PBEsol gives trigonal In$_{6}$P$_{5}$As (P3m1, no. 156) (remark: doubtful: the gap is so narrow that the bands may be inverted) a harmonic average of the effective mass of holes over crystal directions of 0.084 m_0.
PBE gives Li4AgBr5 (R-3m) (on the lattice of Li4AgCl5) (remark: doubtful) a harmonic average of the effective mass of holes over crystal directions of 1.296 m_0.
mBJ predicts that trigonal YLuO$_{3}$ (P3m1, no. 156) has a harmonic average of the effective mass of holes over crystal directions of 1.070 m_0.
r2SCAN+D3(BJ) gives cubic BiAlSr$_{2}$O$_{6}$ (Fm$\bar{3}$m, no. 225) (remark: doubtful) a harmonic average of the effective mass of holes over crystal directions of 0.999 m_0.
PBE gives InAgCs$_{2}$Cl$_{6}$ double perovskite ((001)-plane biaxial strain: +4.5%, cell clamped out of plane) a harmonic average of the effective mass of holes over crystal directions of 1.023 m_0, an elastic strain energy of 12.78 meV per atom and a mean in-plane normal stress in the tension-positive convention of 1.028 GPa.
PBE+D3 predicts that monoclinic ordered GaP$_{0.8}$Sb$_{0.1}$As$_{0.1}$ (Pm, no. 6) has a harmonic average of the effective mass of holes over crystal directions of 0.189 m_0.
r2SCAN gives AlN (uniaxial strain ∥ [11$\bar{2}$0]: -3%) a harmonic average of the effective mass of holes over crystal directions of 0.845 m_0.
r2SCAN predicts that monoclinic SnGeSi$_{10}$ (Cm, no. 8) ((100)-plane biaxial strain: -3%, cell clamped out of plane) has a harmonic average of the effective mass of holes over crystal directions of 0.213 m_0, an elastic strain energy of 29.26 meV per atom and a mean in-plane normal stress in the tension-positive convention of -7.762 GPa.
PBE gives tetragonal PbCu$_{2}$SiSe$_{4}$ (I$\bar{4}$, no. 82) a harmonic average of the effective mass of holes over crystal directions of 0.577 m_0.
LDA predicts that trigonal ScGe$_{2}$SbS$_{5}$ (P3m1, no. 156) has a harmonic average of the effective mass of holes over crystal directions of 1.086 m_0.
LDA predicts that trigonal ordered Hg$_{0.25}$Zn$_{0.75}$S (P3m1, no. 156) has a harmonic average of the effective mass of holes over crystal directions of 0.328 m_0.
PBE+U predicts that tetragonal Ti$_{2}$PbMgO$_{6}$ (I4mm, no. 107) has a harmonic average of the effective mass of holes over crystal directions of 0.854 m_0.